Computed values

InPd₄BiSb₂ (Cc) by PET-OMat-S (machine-learned potential) → compression modulus 92 GPa
SrPtGa₂Si (I4mm) by PET-MAD-S 1.6 (machine-learned potential) → compression modulus 77 GPa